{"formula": "hexagonal Hf3Cu4Ge2 (hafnium copper germanide)", "sg": "#189", "xc": "DFT-r2SCAN", "formation energy from the elements [eV atom⁻¹]": -0.48}
{"formula": "triclinic FeV(PO4)2F2", "sg": "#2", "xc": "r²SCAN+U", "formation energy from the elements [eV atom⁻¹]": -2.37}
{"formula": "orthorhombic ThFe2SiC", "sg": "#63", "xc": "DFT-r2SCAN", "formation energy from the elements [eV atom⁻¹]": -0.43}
{"formula": "tetragonal Sc3Sb2Te", "sg": "#139", "xc": "DFT-r2SCAN", "formation energy from the elements [eV atom⁻¹]": -1.20}